| Formula | Space group | Case | Functional | Remark | Result |
|---|---|---|---|---|---|
| Zn8S3Se3Te2 | P3m1 | neutral Zn vacancy (site 4 of 8), 48-atom cell | RS-DDH | - | calculated energy gap between occupied and unoccupied states 0.000 eV; maximum local spin moment 0.104 μB |
| InCu2Pd8 | C2/m, No. 12 | (001)-oriented surface, film 11.8 angstroms in thickness | r2SCAN+rVV10 | doubtful: it includes the strain energy of another functional's geometry | E_surf 2.14 J m-2 |
| Sr2Bi3 | C2/m | Ge substituting for Bi (9-fold site), 1 in 15 | PET-MAD-S 1.6 (machine-learned potential) | - | energy of substitution 0.72 eV |
| Cd5PbSe6 | R3, No. 146 | point defect Se_i⁰, 24-atom supercell, referenced to the pure elements | optB86b-vdW | doubtful: it includes the strain energy of another functional's geometry | formation energy 0.88 eV |
| ordered CdSe0.75S0.25 | Amm2, No. 38 | - | Stillinger-Weber (force field) | - | Hill-averaged shear modulus G_H 24.95 GPa; modulus of elasticity (Hill average) 64.53 GPa; E_mix (ref. CdSe and CdS, both P42/mnm) 3.431 meV per atom; Poisson's ratio (Voigt–Reuss–Hill average) 0.293; isotropic aggregate V_P 4.095 km/s; shear sound speed (polycrystalline) 2.215 km/s |
| zinc metasilicate ilmenite | - | point defect Ta_Zn, 1 out of 8 | r2SCAN+D3(BJ)-ATM | - | energy of substitution 2.63 eV |
| SnNiSb | R-3m, No. 166 | point defect In_Sn, x_In = 25% | PBEsol+DMFT | - | largest paramagnetic-state d-shell local moment at long times 0.053 μB; largest instantaneous d-shell magnetic moment 0.964 μB |
| Y2CBr2 | R-3m, No. 166 | - | HSEsol+SOC | - | calculated energy band gap 1.50 eV |